perovskite-phase SrTiO$_3$ with Zr occupying 1 of the Ti sites in 4 formula units, (001) film, +2% epitaxial strain, P1 structure by HSE06 on r²SCAN+rVV10 geometries (remark: not checked against measurements; for one orientation of the dopants) -> computed band gap 4.17 eV